DFT results

| formula | symmetry | system | theory | density of states within about 0.2 eV of the Fermi level [states/eV per atom] |
|---|---|---|---|---|
| ScZrZn2(010) slab | Cmcm | film thickness 9.3 Å | GGA-PBEsol | 1.046 |